Task: estimate the GGA-PBEsol result for Ti2SiGe (C2/m) (+5.4% shear strain between [001] and [010]) (remark: doubtful).
Answer: Fermi velocity averaged over the Fermi surface 3.645 10⁵ m/s

Q: What does r²SCAN give for silver indium oxide (AgInO2) (P4/mmm)?
A: The Fermi velocity averaged over the Fermi surface is 2.284 10⁵ m/s.

Task: estimate the r²SCAN result for Pt2Mo-type VNi2 (-1% biaxial strain in the (100) plane).
Answer: Fermi velocity averaged over the Fermi surface 3.478 10⁵ m/s, energy difference ΔE with respect to the unstrained lattice 2.976 meV per atom and avg. in-plane stress (+ = tension) -4.007 GPa

Task: estimate the GGA-PBEsol result for zirconium(III) nitride (ZrN) (P6_3/mmc) (remark: doubtful).
Answer: Fermi velocity averaged over the Fermi surface 5.730 10⁵ m/s

Task: estimate the GGA-PBE result for HfMoN2 (P-6m2) (remark: doubtful).
Answer: Fermi velocity averaged over the Fermi surface 2.719 10⁵ m/s

Task: estimate the r²SCAN result for CoNiGeSi (P4mm).
Answer: Fermi velocity averaged over the Fermi surface 3.583 10⁵ m/s

Task: estimate the GGA-PBE result for AlAu (R-3m) (remark: doubtful).
Answer: Fermi velocity averaged over the Fermi surface 11.08 10⁵ m/s

Q: What does GGA-PBEsol give for GaAlNSb (R3m) (remark: doubtful)?
A: The Fermi velocity averaged over the Fermi surface is 4.997 10⁵ m/s.

Q: What does GGA-PBE give for Ag2CuSn (P3m1) (at 10 GPa) (remark: doubtful)?
A: The Fermi velocity averaged over the Fermi surface is 9.994 10⁵ m/s.

Task: estimate the r²SCAN result for CrB-type YbSi (remark: doubtful).
Answer: Fermi velocity averaged over the Fermi surface 0.754 10⁵ m/s

Q: What does GGA-PBEsol give for Mn2STe (R-3m) (-1.2% uniaxial strain along [0001])?
A: The Fermi velocity averaged over the Fermi surface is 2.349 10⁵ m/s, the largest local spin magnetic moment μ_spin is 3.652 μ_B, the energy difference ΔE with respect to the unstrained lattice is 0.588 meV per atom and the σ_uniaxial (tensile > 0) is -0.829 GPa.

Q: What does GGA-PBE give for tantalum(III) nitride (TaN) (P6_3mc) (remark: doubtful)?
A: The Fermi velocity averaged over the Fermi surface is 2.995 10⁵ m/s.

Q: What does AM05 give for InBiS2 (P-6m2) (at 1.5 GPa)?
A: The Fermi velocity averaged over the Fermi surface is 3.987 10⁵ m/s.

Q: What does PBE+SOC give for CsCl-type ruthenium monoaluminide (remark: doubtful)?
A: The Fermi velocity averaged over the Fermi surface is 5.721 10⁵ m/s.

Task: estimate the rev-vdW-DF2 result for NiBN2 (P-6m2) (remark: doubtful).
Answer: Fermi velocity averaged over the Fermi surface 3.548 10⁵ m/s

Task: estimate the GGA-PBEsol result for CrFeSTe (P3m1).
Answer: Fermi velocity averaged over the Fermi surface 1.844 10⁵ m/s and largest local spin magnetic moment μ_spin 2.577 μ_B